Crystal & Case & Functional & Remark & Result \\
\hline
siloxane-terminated α-quartz SiO$_{2}$(0001), bare & etch step (*O)2SiF2 + HF(g) + HF(g) → (*O)SiF3 + *OH + HF(g) (HF breaking the Si-O back bond, with a second HF as the proton's relay; once the site has reacted with 2 HF), 1.44 nm² surface cell & r²SCAN+rVV10 & - & change in the cell's outward dipole (at the transition state, from the surface before the step) -0.03 e Å; change in the cell's outward dipole (after the step, with any gaseous product gone, from the surface before the step) 0.10 e Å \\
hydroxyl-covered monoclinic HfO$_{2}$(001) with a bridging OH density of 7.6 × 10¹⁴ cm⁻² & Mo atom (bonded to 6 F, and to O of the surface) of intact adsorbed MoF6, adsorbed at a surface density of 0.95 × 10¹⁴ per cm² & r²SCAN+rVV10 & at best metastable, as a reacted form is lower & shortest bond length Mo-F 1.84 Å; longest bond length Mo-F 2.11 Å; bond length Mo-O (to the surface) 1.88 Å; height above the adsorbate-free surface's top heavy atom 1.7 Å \\
clean Ru(0001) & band of the symmetric C-H stretch of CH2 bonded to C and Zn (one mode per cell) at the reacting site before the step ZnEt* → Zn* + Et* (earlier: ZnEt2 dissociates at its bond to Et), cell area 1.0 nm² & rev-vdW-DF2 & - & mean length of the stretching bonds 1.104 Å \\